- Mg3Ir3Si8 [F-43m]: r2SCAN meta-GGA stiffness coefficient c11 236 GPa, stiffness coefficient c12 90.0 GPa, stiffness coefficient c44 53.8 GPa
- cubic ScMgPdZn [F-43m, #216]: r2SCAN meta-GGA stiffness coefficient c11 122 GPa, stiffness coefficient c12 76.8 GPa, stiffness coefficient c44 57.0 GPa
- orthorhombic LaCoC2 [Amm2, #38]: r2SCAN meta-GGA stiffness coefficient c11 218 GPa, stiffness coefficient c12 83.4 GPa, stiffness coefficient c13 105 GPa, stiffness coefficient c22 305 GPa, stiffness coefficient c23 130 GPa, stiffness coefficient c33 256 GPa
- monoclinic SrLa4Se5 [C2/m, #12]: r2SCAN+rVV10 stiffness coefficient c44 30.7 GPa, stiffness coefficient c55 45.2 GPa, stiffness coefficient c66 66.6 GPa, stiffness coefficient c15 -10.1 GPa, stiffness coefficient c25 -21.6 GPa, stiffness coefficient c35 29.9 GPa